1. thenardite (sodium sulphate) in #70: r2SCAN shifted to the HSE06 gap n∞ 1.51, high-frequency dielectric constant 2.29, refractive index at 589 nm 1.52, Δn(λ → ∞) 0.012, Δn(589 nm) 0.012, Abbe number 85; vs experiment: refractive index = 1.48 (at 589 nm), size of the birefringence = 0.013 (thenardite)
2. LiTiO₂ in #2: r2SCAN+U stiffness matrix element C45 9.3 GPa, stiffness matrix element C46 -3.8 GPa, stiffness matrix element C56 -22.7 GPa
3. Y2PI2 in P-3m1: r2SCAN+rVV10 Bader volume averaged over Y sites 15.9 Å^3, Bader volume averaged over P sites 31.6 Å^3, Bader volume averaged over I sites 44.6 Å^3
4. C₁₈H₁₀BrFNNiS₁₀ in #1: r2SCAN+rVV10 calculated bandgap energy 0.39 eV
5. Zr₄Cu₃Zn in #123: r2SCAN net magnetization 0.35 μ_B/atom
6. Rb₄Hf₅O₁₂ in #164: r2SCAN cohesive energy Ec including the spin-orbit interaction 6.39 eV/atom
7. Ga₂BiAs in #122: r2SCAN+rVV10 Ga-4s N(EF) per eV per Ga atom 0.00, Ga-4p N(EF) per eV per Ga atom 0.001, Bi-6s N(EF) per eV per Bi atom 0.00, Bi-6p N(EF) per eV per Bi atom 0.002, As-4s N(EF) per eV per As atom 0.00, As-4p N(EF) per eV per As atom 0.002
8. RbAgZrTe3 in P21/m: r2SCAN+rVV10 average Bader charge of Rb 0.79 e, average Bader charge of Ag 0.04 e, average Bader charge of Zr 1.82 e, average Bader charge of Te -0.88 e